Q: What does DFT-r2SCAN give for VNiSi2 [Pnnm]?
A: The magnetization M is 0.00 μB per atom.

Task: estimate the r²SCAN+U result for TiSnF6 [R-3, rhombohedral].
Answer: bulk elastic modulus 10 GPa

Task: estimate the r²SCAN+U result for Cu2WTcO6 [R-3, rhombohedral].
Answer: average volume per atom 10.6 A^3/atom

Task: estimate the DFT-r2SCAN result for V3GeH [P4_2/mmc, tetragonal].
Answer: heat of formation -0.38 eV atom⁻¹

Task: estimate the r²SCAN+rVV10 result for Co2Te3 [P63/mcm].
Answer: mass density 8.13 g/cm³, cohesive energy Ec 3.56 eV atom⁻¹ and DOS at EF 0.512 per eV per atom

Q: What does r²SCAN+U give for Cu2FeRh3O7 [P-1, triclinic]?
A: The m_net per magnetic atom (spins free to rotate) is 0.00 μB.

Task: estimate the self-consistent phonons (a learned potential corrected by r²SCAN, on DFT's structure as the potential relaxed it when warm) result for Y11Sb5O28 [Pm, monoclinic] (temperature: 300).
Answer: minimum T with no imaginary phonon modes (SCPH + r²SCAN-corrected MLIP) 590 K and anharmonicity score at 300 K for classical nuclei from SCPH with an r²SCAN-corrected ML potential 0.21

Q: What does DFT-r2SCAN give for Ta3Fe2Si [Pc, monoclinic]?
A: The magnetization M is 0.00 μB per atom.

Task: estimate the derived from the RPA on the spins' coupling (on r²SCAN+U's orbitals) result for Li6Mn2ON2S [P4mm].
Answer: ΔE_RPA = E(FM) − E(lowest antiparallel order) 914 meV per magnetic atom

Task: estimate the DFT-r2SCAN result for SrCaMoO5 [P21/c].
Answer: magnetization M 0.00 μB per atom

Q: What does DFT-r2SCAN give for Ru3O5(OH) [Pmn2_1, orthorhombic]?
A: The heat of formation is -1.11 eV atom⁻¹.

Task: estimate the DFT-r2SCAN result for platinum sesquioxide [Cmmm, orthorhombic].
Answer: average volume per atom 11.9 A^3/atom

Q: What does DFT-r2SCAN give for the (010) surface of Mn2FeBe [Imm2, orthorhombic]?
A: The surface formation energy is 2.00 J/m2.

Task: estimate the DFT-HSE06 result for LiCuPO4 [P2_1/c, monoclinic].
Answer: average volume per atom 10.2 A^3/atom

Q: What does r²SCAN+rVV10 give for the (10-13) surface of AgSbTe [P3m1]?
A: The surface formation energy is 0.38 J/m2.

Q: What does r²SCAN+DMFT at 600 K with a fixed double counting, paramagnetic give for Ti9C2O4 [P-3c1, trigonal]?
A: The DMFT gap in the paramagnetic phase is 0.0 eV, the m*/m_DFT from DMFT is 1.16, the DMFT instantaneous local magnetic moment is 1.54 μB and the long-time local moment from DMFT is 0.08 μB.

Q: What does r²SCANh give for MoAgAsS [R3m, rhombohedral]?
A: The heat of formation is -0.39 eV atom⁻¹.

Q: What does DFT-r2SCAN give for TlGeSe3 [R-3c, rhombohedral]?
A: The heat of formation is -0.13 eV atom⁻¹.

Task: estimate the DFT-r2SCAN result for PbMg2O4 [Pnma, orthorhombic].
Answer: heat of formation -2.00 eV atom⁻¹

Task: estimate the r²SCAN+U result for Cu2NiCl6 [C2/m, monoclinic].
Answer: average volume per atom 21.9 A^3/atom

Task: estimate the DFT-r2SCAN result for Hf2V5Ni3 [Cmcm, orthorhombic] (remark: the magnetic order is undecided).
Answer: magnetization M 0.12 μB per atom

Task: estimate the DFT-r2SCAN result for the (10-1) surface of MnTiN2 [P2/c, monoclinic].
Answer: surface formation energy 1.03 J/m2

Q: What does DFT-r2SCAN give for Al3C2 [P-3m1]?
A: The average volume per atom is 11.5 A^3/atom.

Q: What does DFT-HSE06 give for CdMn2S3 [Cc, monoclinic]?
A: The calculated band-gap energy is 2.91 eV.